Calculated properties

formula	case	functional	remark	binding energy of occupied level 7 (counted from the highest, with levels of like energy grouped) [eV]	binding energy of occupied level 8 (counted from the highest, with levels of like energy grouped) [eV]	binding energy of occupied level 9 (counted from the highest, with levels of like energy grouped) [eV]	binding energy of occupied level 10 (counted from the highest, with levels of like energy grouped) [eV]	binding energy of occupied level 11 (counted from the highest, with levels of like energy grouped) [eV]	binding energy of occupied level 12 (counted from the highest, with levels of like energy grouped) [eV]
gaseous Zr(tBu)(OMe)3	name: (tert-butyl)trimethoxozirconium	G0W0@ωB97X-D3(BJ)//ωB97X-D3(BJ)	not checked against measurements	13.2	14.5	14.8	15.0	15.3	15.3